Simulation summary

formula & symmetry & expt. & method & result \\
\hline
rhombohedral LaYI₃Br₃ & R3 & - & HSE06 & computed lowest direct bandgap 4.56 eV; mass density 3.64 g/cm3; energy above the lowest-energy combination of other phases 18 meV per atom \\
NiTa2O6 & P321 & - & r²SCANh & computed lowest direct bandgap 4.15 eV; computed band gap with SOC 4.01 eV; mass density 8.78 g/cm3; energy above the lowest-energy combination of other phases -39 meV per atom \\
hexagonal disodium telluride & P6₃/mmc & Na2Te (Fm-3m): density = 2.9 g/cm³ & HSE06+D3 & computed lowest direct bandgap 2.56 eV; computed band gap with SOC 2.29 eV; mass density 3.23 g/cm3; energy above the lowest-energy combination of other phases 154 meV per atom \\
cubic NaBaSnTaO₆ & F-43m & - & HSE06 & computed lowest direct bandgap 5.53 eV; mass density 7.03 g/cm3; energy above the lowest-energy combination of other phases 10 meV per atom \\
orthorhombic magnesium metavanadate & Pbca & - & r²SCAN+U & computed lowest direct bandgap 3.29 eV \\
rhombohedral LiBiSe₂ & R-3m & - & r2SCAN & computed lowest direct bandgap 1.39 eV \\
tetragonal KBi₂OS₂Cl & P4/nmm & - & HSE06 & computed lowest direct bandgap 1.42 eV \\
triclinic Gd₄Fe₃O₁₂ & P-1 & - & HSE06 & computed lowest direct bandgap 1.74 eV \\